According to r2SCAN+rVV10, WF$_{6}$ on Ge(100)(2×1) with a single SH and a single H on each dimer, the SH groups aligned on one side of the row (coverage 0.78 per nm², intact) (remark: the gap nearly closes, so it's sensitive to the cell and method) has a surface distortion energy of 0.02 eV, a deformation energy of the adsorbate of 0.01 eV, an adsorbate-surface interaction energy E$_{int}$ at the adsorbed geometry of -0.38 eV and a non-local dispersion part of the adsorption energy of -0.25 eV. At the r2SCAN+rVV10 level, ZnEt2 adsorbed on Cu(100), with half a layer of Cl in fourfold hollows (c(2×2)) (coverage 0.99 per nm², intact) shows a surface distortion energy of 0.01 eV, a deformation energy of the adsorbate of 0.00 eV, an adsorbate-surface interaction energy E$_{int}$ at the adsorbed geometry of -0.53 eV and a non-local dispersion part of the adsorption energy of -0.37 eV.